DFT results

formula; case; theory; remark; reactant adsorption energy (negative if bound) [eV]; reaction energy with reactants and products at infinite separation [eV]; ΔE_rxn from separated reactants to products still adsorbed on the surface [eV]; desorption energy E_des of the gaseous product [eV]
(-111) surface of monoclinic HfO2, hydroxylated with 2.3 terminal and 2.3 bridging OH per nm²; reaction O-H* + SnI4 → O-SnI3* + HI (first ligand exchange), 1.31 nm² cell; HSE06-D3(BJ)//r2SCAN+rVV10; not checked against measurements; -1.85; -0.56; -1.35; 0.79